At the DFT (r2SCAN) level, ZrTaCo$_{2}$Ni$_{2}$ (Imm2, No. 44) shows a formation energy of -0.18 eV per atom.

At the r2SCAN+rVV10 level, the Sb$_\text{P}$ defect (site 1 of 2) in TiP-type ZrP (1/16 substitution) (remark: doubtful: it includes the strain energy of another functional's geometry) shows a substitution energy of 2.72 eV.